Computed values

- Cs$_2$K$_2$IrO$_4$ (C2/m), Ir-193 Mossbauer data: r2SCAN meta-GGA isomer shift against Ir metal (Ir) 1.70 mm/s
- Y2IrAl8 (P4/mmm), 193Ir Mössbauer spectrum: r2SCAN meta-GGA isomer shift against Ir metal (Ir) 0.70 mm/s
- La$_4$RhIrSe$_2$ (P2/m), Ir-193 Mossbauer data: r²SCAN+rVV10 isomer shift against Ir metal (Ir) 3.82 mm/s
- TlIr$_2$F$_{11}$ (Ibam), Ir-193 Mossbauer data: r2SCAN meta-GGA isomer shift against Ir metal (Ir) -0.56 mm/s
- Hf$_3$Ni$_2$Ir (Cmmm), Ir-193 Mossbauer data: r2SCAN meta-GGA isomer shift against Ir metal (Ir) 1.64 mm/s
- La4IrPTe2 (P2/m), 193Ir Mössbauer spectrum: r²SCAN+rVV10 isomer shift against Ir metal (Ir) 3.61 mm/s
- Fr$_3$IrF$_6$ (C2/m), Ir-193 Mossbauer data: r2SCAN meta-GGA isomer shift against Ir metal (Ir) -3.10 mm/s
- HfNi2Ir (P4/mmm), 193Ir Mössbauer spectrum: r2SCAN meta-GGA isomer shift against Ir metal (Ir) 1.08 mm/s
- MnFeIrSi (F$\bar{4}$3m), Ir-193 Mossbauer data: r2SCAN meta-GGA isomer shift against Ir metal (Ir) 0.45 mm/s
- HfZr$_2$IrAu$_2$Al$_3$ (Amm2), Ir-193 Mossbauer data: r2SCAN meta-GGA isomer shift against Ir metal (Ir) 1.37 mm/s
- BaZnIrO5 (C2/c), 193Ir Mössbauer spectrum: r2SCAN meta-GGA isomer shift against Ir metal (Ir) 0.62 mm/s
- Sr$_4$FeIrO$_8$ (Cmmm), Ir-193 Mossbauer data: r2SCAN meta-GGA isomer shift against Ir metal (Ir) -0.04 mm/s
- Sc4Rh2Ir (R-3m), 193Ir Mössbauer spectrum: r2SCAN meta-GGA isomer shift against Ir metal (Ir) 1.47 mm/s
- TiIr$_2$Pd (P4/mmm), Ir-193 Mossbauer data: r2SCAN meta-GGA isomer shift against Ir metal (Ir) 0.69 mm/s
- Sr$_2$Ni$_2$Ir (C2/c), Ir-193 Mossbauer data: r2SCAN meta-GGA isomer shift against Ir metal (Ir) 1.81 mm/s
- Ba2AcIrO6 (C2/m), 193Ir Mössbauer spectrum: r2SCAN meta-GGA isomer shift against Ir metal (Ir) -0.02 mm/s